compound	space group	system	theory	remark	result
C15 ZrIr2(311)	-	Ir termination above Zr and, on the other side, Zr termination above 3 Ir	r2SCAN	-	γ_avg 2.22 J/m^2; tensile surface stress averaged over both faces and all in-plane directions 2.8 N/m
Rh2CoSn(101)	I4/mmm, #139	Sn termination above Rh and, on the other side, Rh termination above Co	r2SCAN	-	γ_avg 1.96 J/m^2; tensile surface stress averaged over both faces and all in-plane directions 3.3 N/m
Cd2SnGeAs4(101)	I-4, #82	As termination above Sn and, on the other side, Cd termination above As and Cd	r2SCAN+rVV10	-	γ_avg 0.86 J/m^2; tensile surface stress averaged over both faces and all in-plane directions 0.1 N/m
Ca2Cu2Al3(20-1)	C2/m, #12	Al termination above Cu and, on the other side, 2 Ca termination above Al	r2SCAN	-	γ_avg 1.05 J/m^2; tensile surface stress averaged over both faces and all in-plane directions 0.2 N/m
Hf3Si(101)	I4/mmm, #139	Hf termination above Hf and Hf and, on the other side, Si termination above Hf	r2SCAN	-	γ_avg 1.87 J/m^2; tensile surface stress averaged over both faces and all in-plane directions 2.8 N/m
L12 Fe3Ge(110)	-	2 Fe termination above FeGe and, on the other side, FeGe termination above 2 Fe	r2SCAN	-	γ_avg 2.08 J/m^2; tensile surface stress averaged over both faces and all in-plane directions 1.9 N/m
Ca3NiMnO6(02-21)	R-3c, #167	O termination above CaNiO (out of CaNiO2) and O and, on the other side, O (out of CaNiO2) termination above O and Ca	r2SCAN+U	-	γ_avg 1.54 J/m^2; offset of occupied surface levels above the VB edge 0.78 eV; unoccupied surface-state position below the conduction band edge 0.46 eV; tensile surface stress averaged over both faces and all in-plane directions 0.5 N/m
BaTiSeS2(021)	C222_1, #20	S termination above Ti and, on the other side, S termination above BaSe	r2SCAN	-	γ_avg 0.42 J/m^2; tensile surface stress averaged over both faces and all in-plane directions 0.8 N/m
La6Ir2Te3Se(001)	C2/m, #12	La termination above Te and, on the other side, Se termination above La	r2SCAN+rVV10	-	γ_avg 1.01 J/m^2; tensile surface stress averaged over both faces and all in-plane directions 0.3 N/m
MnPd7(110)	Cmmm, #65	Pd termination above Pd, Pd and Mn and, on the other side, Pd termination above Pd, Pd, Pd and Mn	r2SCAN	-	γ_avg 1.83 J/m^2; tensile surface stress averaged over both faces and all in-plane directions 1.6 N/m
Cu2InSeS2	Cc	(001) surface, ending in 2 S over Se and, on the other side, ending in 2 Cu over In	r2SCAN	-	γ_avg 0.58 J/m^2; tensile surface stress averaged over both faces and all in-plane directions -0.8 N/m
CuCr2Se4	Fd-3m	(110) surface, ending in half a plane of Se over Cr and, on the other side, ending in half a plane of Se over CuCrSe2	r2SCAN	-	γ_avg 0.87 J/m^2; tensile surface stress averaged over both faces and all in-plane directions -0.1 N/m
Mn3Co4Al	I4/mmm	(101) surface, ending in Co over Al and, on the other side, ending in Mn over Co, Mn, Co and Mn	r2SCAN	-	γ_avg 2.65 J/m^2; tensile surface stress averaged over both faces and all in-plane directions -1.1 N/m
LaAuSn(10-12)	P6_3mc, #186	Au termination above Sn and 2 La and, on the other side, Sn termination above Au and 2 La	r2SCAN	-	γ_avg 0.89 J/m^2; tensile surface stress averaged over both faces and all in-plane directions 0.8 N/m
Zn4OS3(110)	P-43m, #215	Zn termination above 2 S and, on the other side, Zn2OS termination above Zn	r2SCAN	-	γ_avg 0.49 J/m^2; offset of occupied surface levels above the VB edge 0.11 eV; tensile surface stress averaged over both faces and all in-plane directions 0.1 N/m
SrSn(PO4)2(20-1)	C2/c, #15	half a layer of Sr termination above O	r2SCAN	-	γ_avg 0.87 J/m^2; offset of occupied surface levels above the VB edge 0.80 eV; unoccupied surface-state position below the conduction band edge 0.94 eV; tensile surface stress averaged over both faces and all in-plane directions 0.5 N/m
YCo4B(10-10)	P6/mmm, #191	Y2Co2 termination above CoB and, on the other side, CoB termination above 4 Co	r2SCAN	-	γ_avg 2.14 J/m^2; tensile surface stress averaged over both faces and all in-plane directions 1.8 N/m
Co2Ni3Cu(001)	P4/mmm, #123	Cu termination above Ni and, on the other side, Ni termination above Co	r2SCAN	-	γ_avg 2.05 J/m^2; tensile surface stress averaged over both faces and all in-plane directions 1.7 N/m
V3Sn(100)	Pm-3n, #223	V termination above V2Sn and, on the other side, V2Sn termination above V	r2SCAN	-	γ_avg 1.95 J/m^2; tensile surface stress averaged over both faces and all in-plane directions 1.3 N/m
cubic Laves phase ScIr2(111)	-	Sc termination above Ir and, on the other side, 3 Ir termination above Sc	r2SCAN	-	γ_avg 2.40 J/m^2; tensile surface stress averaged over both faces and all in-plane directions 2.4 N/m
NiZnSb(100)	F-43m, #216	ZnSb termination above Ni and, on the other side, Ni termination above ZnSb	r2SCAN	-	γ_avg 1.31 J/m^2; tensile surface stress averaged over both faces and all in-plane directions 0.5 N/m
Cu3MgFe2O8(10-11)	R-3m, #166	half a layer of O termination above Fe and, on the other side, half a layer of O termination above O	r2SCAN	-	γ_avg 1.75 J/m^2; tensile surface stress averaged over both faces and all in-plane directions 1.4 N/m
Sc2Zn5In	Amm2	(011) surface, ending in Zn over Zn and Zn and, on the other side, ending in Zn over In	r2SCAN	-	γ_avg 0.99 J/m^2; tensile surface stress averaged over both faces and all in-plane directions 1.4 N/m
CaRh2Ge2(101)	I4/mmm, #139	Ca termination above Rh and, on the other side, Rh termination above Ge	r2SCAN	-	γ_avg 1.58 J/m^2; tensile surface stress averaged over both faces and all in-plane directions 0.6 N/m
Sr2CuAgAs2(0001)	P-6m2, #187	half a layer of Sr termination above CuAs and, on the other side, half a layer of Sr termination above AgAs	r2SCAN	The ionisation energy lies outside the usual range, so it may be wrong	γ_avg 0.98 J/m^2; tensile surface stress averaged over both faces and all in-plane directions 0.3 N/m
Ga2AlSb3(001)	I-4m2, #119	half a layer of Ga termination above Sb and Ga and, on the other side, half a layer of Ga termination above Sb and Al	r2SCAN+rVV10	-	γ_avg 0.86 J/m^2; unoccupied surface-state position below the conduction band edge 0.42 eV; tensile surface stress averaged over both faces and all in-plane directions 0.3 N/m
Co3Ni4(001)	I4/mmm, #139	Ni termination above Co and Co and, on the other side, Ni termination above Co and Ni	r2SCAN	-	γ_avg 2.51 J/m^2; tensile surface stress averaged over both faces and all in-plane directions 1.5 N/m
Ti2TeSe6(10-1)	C2/m, #12	Se termination above Se, Ti, Se and Ti and, on the other side, Se termination above Se, Te and Se	r2SCAN+rVV10	-	γ_avg 0.31 J/m^2; tensile surface stress averaged over both faces and all in-plane directions 0.1 N/m
BaPd2SbP(001)	I4/mmm, #139	half a layer of Ba termination above Pd and, on the other side, half a layer of Ba termination above Sb	r2SCAN	-	γ_avg 0.84 J/m^2; tensile surface stress averaged over both faces and all in-plane directions 0.1 N/m
Mn3AuN	Pm-3m	(111) surface, ending in Mn3Au over N and, on the other side, ending in N over Mn3Au	r2SCAN	-	γ_avg 1.87 J/m^2; tensile surface stress averaged over both faces and all in-plane directions 0.0 N/m
YCo5	P6/mmm	(10-11) surface, ending in half a plane of Co over Co and Co and, on the other side, ending in half a plane of Co over YCo2	r2SCAN	-	γ_avg 2.14 J/m^2; tensile surface stress averaged over both faces and all in-plane directions 1.6 N/m
Mn5Si2(001)	P4_12_12, #92	Si (out of MnSi) termination above 2 Mn, MnSi, MnSi, 2 Mn, MnSi and 2 Mn and, on the other side, Mn (out of MnSi) termination above 2 Mn, MnSi and 2 Mn	r2SCAN	-	γ_avg 1.74 J/m^2; tensile surface stress averaged over both faces and all in-plane directions 0.3 N/m